Calculated properties

## amorphous InGaZnO_x (In/Ga/Zn molar ratio 1/4/1), O atom (bonded to 1 In, 1 Ga and 1 Zn; 3.66 Å from the defect) at an O vacancy (charge +2; the missing O was bonded to 1 Ga and 2 Zn; nearest metals Ga at 2.2 Å, Zn at 2.4 Å, Zn at 2.6 Å, Ga at 3.2 Å and Ga at 3.5 Å)
r2SCAN meta-GGA results
remark: such values missed their lab check; a learned potential made the glass; includes a lasting rearrangement of the glass
C_Q(¹⁷O): 5.25 MHz
asymmetry parameter η of the electric field gradient tensor: 0.61

## gaseous La(NMe2)2(OH), name: bis(dimethylamido)(hydroxo)lanthanum
binary-encounter-Bethe (BEB) theory on G0W0 levels//ωB97X-D3(BJ) results
remark: not checked against measurements
total electron impact ionisation cross-section at 8 eV: 0.168 Å²
total electron impact ionisation cross-section at 10 eV: 1.14 Å²
total electron impact ionisation cross-section at 12 eV: 2.65 Å²
total electron impact ionisation cross-section at 15 eV: 5.45 Å²
total electron impact ionisation cross-section at 20 eV: 11.1 Å²
total electron impact ionisation cross-section at 30 eV: 18.9 Å²

## zinc-blende SiGe, P(Ge)–O(i) complex, an ordered alloy, charge +1, Cs symmetry, local vibrational mode: the 4th highest of 7
r2SCAN meta-GGA results
KE(defect P)/KE(mode): 0.23
fraction of the mode's kinetic energy on a Si atom 1.60 Å from the defect's O atom: 0.15
kinetic energy fraction of the mode localized on a Si atom near the defect: 0.11
fraction of the mode's kinetic energy on a Si atom 2.29 Å from the defect's P atom: 0.10
fraction of the mode's kinetic energy on a Si atom 2.37 Å from the defect's P atom (larger fraction of 2 such atoms): 0.05
fraction of the mode's kinetic energy on a Si atom 2.37 Å from the defect's P atom (smaller fraction of 2 such atoms): 0.05

## free-standing (101) slab of monoclinic (P21/c) ZrO2 with 8 cation layers, H2O adsorbed on both faces, 2 per 42 Å² on each
r2SCAN+rVV10 results
remark: not checked against measurements
mean metal–ligand bond distance ⟨d⟩ in metal layer 1 numbered from the surface and averaged over the two faces: 2.089 Å
mean metal–ligand bond distance ⟨d⟩ in metal layer 2 numbered from the surface and averaged over the two faces: 2.146 Å
mean metal–ligand bond distance ⟨d⟩ in metal layer 3 numbered from the surface and averaged over the two faces: 2.139 Å
mean metal–ligand bond distance ⟨d⟩ in metal layer 4 numbered from the surface and averaged over the two faces: 2.142 Å

## fifth intermediate in the aqueous cleavage of the Si-N bond of Si(CH3)(NH2)2-NHSiH3 (a cluster model of SiCN) by two HF, 3 further explicit waters, etchant at 1 mol/L, its parts already together, associative path; at this point: adduct
B3LYP-D4/C-PCM results
internuclear distance of the scissile Si–N bond to the leaving group: 2.088 Å

## water-induced W–O bond scission in aqueous WO2(OH)-OWO2OH (a molecular model of WO3), hydrolysis in pure water, 3 additional explicit water molecules
B3LYP-D4/C-PCM results
remark: this method missed its lab check; the metal has fewer neighbors than in many solids, so may react far more easily than its film; the metal may hold too few waters; ωB97M-V's barriers on metals are below measured ones; forms with a further bridge, which can be much lower, were left out
ΔG at 25 °C from the lower to the upper of the two points defining the ωB97M-V barrier: 27.6 kJ mol⁻¹

## product adduct in the gas-phase ligand-exchange reaction of MoF5 with AlI3 to give MoF4I and AlFI2, total electron spin 1/2
ωB97M-V//ωB97X-D3(BJ) results
remark: not checked against measurements
H_rel (298 K, separated reactants as zero): -176.7 kJ mol⁻¹

## α-Al2O3 (R-3c), Re on Al's site, net spin 2 μB at charge +2 and 3 μB at charge +1
HSE06 hybrid DFT results
remark: such values missed their lab check
PL band width W(0 K) for electron capture by the +2 state: 0.77 eV
PL band width W(0 K) for hole capture by the +1 state: 0.70 eV

## CH3CH(a) → CH3(a) + CH(a), CoSi2(110), Co/Si termination
r2SCAN+rVV10//rev-vdW-DF2 results
remark: not checked against measurements
reaction energy with each species adsorbed separately: 0.06 eV

## polar orthorhombic (Pca21) ZrO2 with Tm on 6.25% of the cation sites and compensating vacancies on 1.56% of the O sites, stress-free, one quasi-random Zr30Tm2O63 cell
r2SCAN+rVV10 results
⟨ε^S⟩, static relative permittivity: 25.1
ε11^S (static, a = long axis): 21.1
b-axis static k value at fixed strain: 26.2
κ along the polar axis c (static, fixed strain): 28.0

## purple gold (Fm-3m), Nb(Al) defect, chemical potentials bounded by the elemental phases or spontaneous vacancy formation, competing compounds not considered
PBEsol on r2SCAN geometries results
remark: not checked against measurements
heat of solution of bulk niobium at the Au-rich limit: 1.13 eV
heat of solution of bulk niobium at the Al-rich limit: 1.81 eV

## hydroxyl-terminated monoclinic HfO2(-111) with 2.3 terminal and 2.3 bridged OH per nm², band of the Si-Cl stretch of Cl bonded to Si (mixed with the skeletal bend at Si bonded to three Cl and two O; one mode per cell) at the reacting site after the step O-H* + SiCl4 → O-SiCl3* + HCl, cell area 1.3 nm²
DFT (PBEsol) results
remark: such values missed their lab check in r2SCAN+rVV10; the product may have lower forms
harmonic frequency: 495 cm-1

## HZO (Pc), N(O)–Si(Hf) complex, polar orthorhombic phase, alternating Hf and Zr (001) planes, +3 charge state, 3-fold coordinated O site, C1 symmetry
PBEsol at r2SCAN's lattice results
mean N–O distance (defect N to 2 O neighbours): 1.451 Å
mean Si–O distance (defect Si to 2 O neighbours): 1.717 Å

## Mo interstitial in a-ZrO2, charge state q = +1, lowest-energy site per supercell, averaged over supercells
r2SCAN meta-GGA results
remark: this method missed its lab check; a learned potential made the glass; charge or spin leaves the guest in some cells
distance from Mo to its nearest neighbor: 2.08 Å

## Ti2CN (I4_1/amd), Pt(N) defect, atomically ordered alloy
r2SCAN meta-GGA results
remark: not checked against measurements
solution energy of Pt relative to bulk Pt and N2: 6.74 eV

## oxygen vacancy (V_O) in the vicinity of the HfSiO4/Si(001) interface, 7.1 Å into the amorphous HfSiO4 from interface 1, the upper (001) face of Si against HfSiO4, total charge 0, reaction: the O vacancy + H2 → 2 H on its cations
HSE06 + transition-state theory with a kT/h prefactor results
remark: one path at one site in one model; not checked against measurements
order of magnitude, log10(k/s⁻¹), of the forward rate with zero-point vibrational energy correction at 125 °C: 4.7
order of magnitude, log10(k/s⁻¹), of the forward rate with zero-point vibrational energy correction at 400 °C: 8.3
log10(k_rev/s⁻¹) with zero-point energy correction at 125 °C: -1.1
log10(k_rev/s⁻¹) with zero-point energy correction at 400 °C: 4.9

## aluminum nitride, W(Al) defect, charge 0, spin 3/2, about Cs symmetry, nucleus: W with 4 N at 2.00 to 2.18 Å, part of the defect and with the most spin
PBEsol on HSE06 geometries results
remark: transition-metal guests' couplings missed their lab check; the ground state is unsure; much of the isotropic part may be the PAW potential's error; the PAW potential made test molecules' isotropic parts too large; the orbital term is left out, and may be large; the isotropic part lacks core polarization
isotropic hyperfine parameter a for ¹⁸³W: 9.39 MHz

## 4H-SiC (P63mc), Be on Si's site next to Mg on Si's site, on the hexagonal site of Si and the hexagonal site of Si, net spin 1 μB at charge -1 and 0 μB at charge -2, in a metastable form at charge -2
HISS results
remark: the spin is unsure; such barriers missed their lab check, and real ones can be far lower
nonradiative electron capture barrier in the Marcus approximation, charge state -1 before capture: 1.72 eV
Marcus activation energy for hole capture by the defect in charge state -2: 0.43 eV

## amorphous Al2O3 between Mo(110) electrodes with 6.2 more O per nm², H on O's site (1.0 Å outside the electrode's outer plane; nearest its centre are H at 0.0 Å, Mo at 1.9 Å and Mo at 2.0 Å) in a stack
PBEsol on r2SCAN geometries results
remark: atoms' shifts narrowly missed their lab check; one small model of the interface; the stack has a lower, rebuilt form
Mo 3d ΔBE due to the defect (initial state, single atom, r = 1.9 Å from the defect centre): -0.12 eV
Mo 3d ΔBE due to the defect (initial state, single atom, r = 2.0 Å from the defect centre): -0.13 eV
Mo 3d ΔBE due to the defect (initial state, single atom, r = 2.1 Å from the defect centre): -0.24 eV
Al 2p ΔBE due to the defect (initial state, single atom, r = 2.6 Å from the defect centre): 0.05 eV
O 1s ΔBE due to the defect (initial state, single atom, r = 2.6 Å from the defect centre): -0.16 eV
defect-induced ΔEB(O 1s) (initial state, one atom 2.8 Å from the defect center, lower of 2 distinct values there): 0.01 eV

## silicon at a Σ13 (510)[001] symmetrical tilt grain boundary in body-centered cubic tungsten, interstitial segregant, 1.3 atoms/nm² of boundary
PBEsol + Landauer transport results
remark: the same calculation in r2SCAN missed its lab check on pure metals' clean boundaries; may not be converged
ΔRA relative to the clean boundary: 0.010 fΩ m²
RA product: 0.764 fΩ m²
1 − T̄ (T̄ = mean electron transmission probability): 42.4 %
Landauer–Büttiker conductance per unit area: 0.5545 ×10¹⁵ S/m²

## zinc-blende CdTe (F-43m), Na on Cd's site next to a vacancy of Te, charge +1, atom: Te with 3 Cd at 2.79 to 2.81 Å and 1 Na at 2.95 Å, 3.0 Å from the defect
PBEsol ΔSCF on r2SCAN geometries results
remark: such values missed their lab check, which had only other elements
Te 3d BE shift vs. pristine crystal: -0.13 eV

## gaseous Mg(NEtMe)2, name: bis(ethylmethylamido)magnesium
binary-encounter-Bethe (BEB) theory on Hartree-Fock orbitals with an ωB97M-V threshold results
remark: not checked against measurements
total electron impact ionisation cross-section at 50 eV: 22.5 Å²
total electron impact ionisation cross-section at 70 eV: 23.8 Å²
total electron impact ionisation cross-section at 100 eV: 23.0 Å²
total electron impact ionisation cross-section at 200 eV: 18.1 Å²
total electron impact ionisation cross-section at 500 eV: 10.6 Å²
total electron impact ionisation cross-section at 1000 eV: 6.38 Å²

## phosphorus occupying an indium lattice site near the interface of Al2O3 on In-terminated InP(001), 0.9 Å from interface 1 toward the InP bulk, top cation-terminated (001) InP/Al2O3 boundary, bonds to 2 O + 2 P
TASK results
remark: one site in one model; shallow levels aren't counted; includes a wider rearrangement of the stack
stable charge state q at EF = EV (InP): 2 e
equilibrium charge state with EF at the conduction band edge of InP: 0.00 e

## the gas-phase ion-pair formation e⁻ + Cr(CO)5(N2) → Cr(CO)4(N2)⁻ + CO⁺ + e⁻
B2GP-PLYP-D3(BJ)//ωB97X-D3(BJ) results
remark: not checked against measurements; spin-contaminated
0 K thermochemical limit for the reaction: 14.54 eV